outward diffusion of H at the Ir(100) surface, 1.7 H atoms/nm², from its most stable site 2.15 to 4.3 Å deep to that up to 2.15 Å deep; r²SCAN+rVV10 on rescaled rev-vdW-DF2 geometries (remark: the real surface reconstructs, unlike this one); overall activation energy (no ZPE): 0.43 eV
outward hopping of atomic N at the Mo(110) facet, 1.8 N atoms/nm², from its most stable site 2.15 to 4.3 Å deep to that up to 2.15 Å deep; rev-vdW-DF2; overall activation energy (no ZPE): 1.12 eV; zero-point vibrational energy (ZPVE) correction to the barrier height: -0.02 eV; kinetic prefactor (300 °C): 6.7e+12 s⁻¹
α-cristobalite SiO2(101) with 4.9 ≡Si-OH per nm² (one OH per surface Si bearing it), etch step (*NH)2(*O)SiF + HF(g) + H2O(g) → (*NH)(*O)SiF2···*NH2 + H2O(g) (HF adding across the Si-N back bond, with H2O as the proton's relay; NH in place of two of the site's O neighbours), 1.63 nm² cell; rev-vdW-DF2//r²SCAN+rVV10 (remark: r2SCAN+rVV10 missed its lab check on barriers; a better way to the gas may need less); overall energy barrier, desorption included (largest energy rise from any state to any later state): 0.87 eV
inward H diffusion at Ru(0001), the most weakly bound atom of an adsorbed layer of 10.5 H atoms/nm² (6 per cell), with the others left on the surface, from its most stable site on the surface to that up to 2.15 Å deep; rev-vdW-DF2 (remark: not checked against measurements; metastable, as a structure with another adatom moved lies lower; the saddle leads to a state with another adatom moved); overall activation energy (no ZPE): 0.94 eV
aminated monoclinic HfO2(001), with 3.8 bridging NH2 and 3.8 bridging OH per nm², etch step *Hf + *NH2 + HCl(g) + H2O(g) → *Hf-Cl + H2O(g) + NH3(g) (HCl turning NH2 into NH3, with H2O as the proton's relay), 1.06 nm² cell; rev-vdW-DF2//r²SCAN+rVV10 (remark: not checked against measurements; a barrierless path may exist; a better way to the gas may need less; a lower path may exist; the barrier may be largely the molecule's release from another site; the surface is metastable, as it has a lower form); overall energy barrier, desorption included (largest energy rise from any state to any later state): 1.40 eV
Si(111):H (1 H per top Si), etch step (*Si)3Si• + Br2(g) → (*Si)3SiBr + Br(g) (the dangling bond taking Br from Br2), 1.15 nm² cell; rev-vdW-DF2//r²SCAN+rVV10 (remark: r2SCAN+rVV10 missed its lab check on barriers; a lower path may exist; no saddle was found; semilocal DFT tends to lower or remove radicals' barriers); overall activation energy (maximum energy rise from any state to any later state, desorption included): 0.59 eV
outward diffusion of B at the Rh(111) surface, 1.8 B atoms/nm², from its most stable site 2.15 to 4.3 Å deep to that up to 2.15 Å deep; RPBE on rescaled rev-vdW-DF2 geometries (remark: not checked against measurements); overall activation energy (no ZPE): 2.41 eV